Calculated properties

## tetragonal Nb₄N₃ in #139, Ti replacing Nb (TiNb), lowest-energy inequivalent site
optB86b-vdW on r²SCAN geometries results
remark: not checked against measurements
solution energy of Ti relative to bulk Ti and bulk Nb: -1.16 eV

## hexagonal niobium disilicide in #180, interstitial Os (Osᵢ)
PBEsol on r²SCAN geometries results
remark: not checked against measurements
solution energy of Os relative to bulk Os: 3.31 eV